Ta2NbIn (P4/mmm)
functional: r2SCAN meta-GGA
mean Bader charge (Ta): 0.23 e
mean Bader charge (Nb): 0.25 e
mean Bader charge (In): -0.70 e

Ta4ZnGe (P4/mcc)
functional: r2SCAN meta-GGA
mean Bader charge (Ta): 0.61 e
mean Bader charge (Zn): -1.13 e
mean Bader charge (Ge): -1.32 e

Zn$_{2}$Ba$_{2}$Sb$_{3}$ (C2/m)
functional: r²SCAN+rVV10
mean Bader charge (Ba): 1.29 e
mean Bader charge (Zn): 0.27 e
mean Bader charge (Sb): -1.04 e

Sc3Co2Cu (P4/mmm)
functional: r2SCAN meta-GGA
mean Bader charge (Sc): 1.45 e
mean Bader charge (Co): -1.50 e
mean Bader charge (Cu): -1.34 e

VScRbCl$_{6}$ (P$\bar{3}$1c)
functional: r²SCAN+U+rVV10
mean Bader charge (Rb): 0.89 e
mean Bader charge (Sc): 2.02 e
mean Bader charge (V): 1.45 e
mean Bader charge (Cl): -0.73 e

KSbClF$_{3}$ (Pbca)
functional: r2SCAN meta-GGA
mean Bader charge (K): 0.90 e
mean Bader charge (Sb): 2.13 e
mean Bader charge (Cl): -0.73 e
mean Bader charge (F): -0.77 e

VFe$_{2}$Se$_{3}$ (P2$_{1}$/m)
functional: r²SCAN+rVV10
mean Bader charge (Fe): 0.61 e
mean Bader charge (V): 1.22 e
mean Bader charge (Se): -0.81 e

Cs2CaU2O7 (I4/mmm)
functional: r²SCAN+U
mean Bader charge (Cs): 0.84 e
mean Bader charge (Ca): 1.68 e
mean Bader charge (U): 2.80 e
mean Bader charge (O): -1.28 e

InAu$_{3}$Sr$_{2}$Ge$_{4}$ (P$\bar{4}$m2)
functional: r2SCAN meta-GGA
mean Bader charge (Sr): 1.44 e
mean Bader charge (Au): -0.94 e
mean Bader charge (In): 0.38 e
mean Bader charge (Ge): -0.11 e

BaSnSiSe4 (P21/m)
functional: r²SCAN+rVV10
mean Bader charge (Ba): 1.48 e
mean Bader charge (Sn): 1.01 e
mean Bader charge (Si): 2.28 e
mean Bader charge (Se): -1.19 e

C$_{10}$H$_{14}$O$_{5}$ (P$\bar{1}$)
functional: r²SCAN+rVV10
mean Bader charge (C): 0.49 e
mean Bader charge (H): 0.07 e
mean Bader charge (O): -1.18 e

Al$_{3}$Au$_{4}$Y (P4/mmm)
functional: r2SCAN meta-GGA
mean Bader charge (Y): 1.77 e
mean Bader charge (Au): -1.49 e